Formula; Space group; Theory; Mean electron effective mass [electron masses]
Cs2SnH6; Fm-3m; MGGAC; 0.44